DFT results

At the r²SCAN on HSE06 geometries level, a C–O defect pair (C_Si–O_i) in β-Si3N4 (charge -1, spin 1/2, about C1 symmetry, nucleus: N with 3 Si at 1.74 Å, 2.77 Å from the atom with the most spin) (remark: this charge is never the stable one; in a test radical the isotropic part was over 25% off the all-electron value) shows an isotropic part of the nitrogen-14 hyperfine tensor of 5.63 MHz and a ¹⁴N dipolar HFCC A_dip (A∥ = A_iso + 2A_dip) of 3.44 MHz.
At the PBEsol on HSE06 geometries level, P on N's site next to a vacancy of N in wurtzite GaN (P63mc) (charge 0, spin 1/2, about Cs symmetry, nucleus: N with 4 Ga at 1.93 to 1.97 Å, 4.69 Å from the atom with the most spin) shows an isotropic part of the nitrogen-14 hyperfine tensor of 27.1 MHz, a ¹⁴N dipolar HFCC A_dip (A∥ = A_iso + 2A_dip) of 3.35 MHz, a ¹⁴N quadrupole coupling constant e²qQ/h of -0.17 MHz and a N↑ − N↓ in the atom's Voronoi cell of 0.074 electrons.
According to DD-PBE0 on HSE06 geometries, an O-site vacancy (VO) in sinoite (Si2N2O) (charge -1, spin 1/2, about C1 symmetry, nucleus: N with 3 Si at 1.71 to 1.83 Å, 3.52 Å from the atom with the most spin) has an isotropic part of the nitrogen-14 hyperfine tensor of 31.3 MHz, a ¹⁴N dipolar HFCC A_dip (A∥ = A_iso + 2A_dip) of 1.39 MHz, a ¹⁴N quadrupole coupling constant e²qQ/h of -2.27 MHz and a N↑ − N↓ in the atom's Voronoi cell of 0.044 electrons.
According to DD-PBE0 on HSE06 geometries, As replacing N (AsN) in AlN (charge +2, spin 1, about Cs symmetry, nucleus: N with 4 Al at 1.85 to 1.91 Å, 3.13 Å from the atom with the most spin, mean of 2 alike) has an isotropic part of the nitrogen-14 hyperfine tensor of 4.10 MHz, a ¹⁴N dipolar HFCC A_dip (A∥ = A_iso + 2A_dip) of 2.74 MHz, a ¹⁴N quadrupole coupling constant e²qQ/h of -0.47 MHz and a N↑ − N↓ in the atom's Voronoi cell of 0.099 electrons.
According to DD-PBE0 on HSE06 geometries, C replacing B (CB) in h-BN (at the measured lattice, charge 0, spin 1/2, about C3v symmetry, nucleus: N with 3 B at 1.44 to 1.45 Å, 2.89 Å from the atom with the most spin, mean of 3 alike) has an isotropic part of the nitrogen-14 hyperfine tensor of 0.08 MHz, a ¹⁴N dipolar HFCC A_dip (A∥ = A_iso + 2A_dip) of 0.67 MHz, a ¹⁴N quadrupole coupling constant e²qQ/h of -0.19 MHz and a N↑ − N↓ in the atom's Voronoi cell of 0.012 electrons.
According to DD-PBE0 on HSE06 geometries, N replacing O (NO) in theta-Al2O3 (charge 0, spin 1/2, on the O site with 3 Al at a mean 1.79 Å, about Cs symmetry, nucleus: N with 3 Al at 1.82 to 1.91 Å, part of the defect and with the most spin) has an isotropic part of the nitrogen-14 hyperfine tensor of 25.9 MHz, a ¹⁴N dipolar HFCC A_dip (A∥ = A_iso + 2A_dip) of 40.2 MHz, a ¹⁴N quadrupole coupling constant e²qQ/h of 5.71 MHz and a N↑ − N↓ in the atom's Voronoi cell of 0.866 electrons.
At the r²SCAN on HSE06 geometries level, N on O's site next to interstitial H in monoclinic HfO2 (P21/c) (charge -1, spin 1/2, on the O site with 3 Hf at a mean 2.08 Å, about C1 symmetry, nucleus: N with 1 H at 1.03 Å and 3 Hf at 2.10 to 2.17 Å, part of the defect, 2.15 Å from the atom with the most spin) (remark: this charge is never the stable one; in a test radical the isotropic part was over 25% off the all-electron value) shows an isotropic part of the nitrogen-14 hyperfine tensor of 0.29 MHz and a ¹⁴N dipolar HFCC A_dip (A∥ = A_iso + 2A_dip) of -0.12 MHz.
At the HSE level, a N–O defect pair (N_i–O_i) in 4H-SiC (P63mc) (4H polytype, charge +2, spin 1/2, about Cs symmetry, nucleus: N with 2 C at 1.39 to 1.43 Å and 1 Si at 1.68 Å, part of the defect and with the most spin) shows an isotropic part of the nitrogen-14 hyperfine tensor of 19.0 MHz, a ¹⁴N dipolar HFCC A_dip (A∥ = A_iso + 2A_dip) of 20.9 MHz, a ¹⁴N quadrupole coupling constant e²qQ/h of 2.61 MHz, an electric field gradient asymmetry parameter of 0.25, a N↑ − N↓ in the atom's Voronoi cell of 0.353 electrons and a local s-channel spin population (PAW-sphere projection) of 0.011 electrons.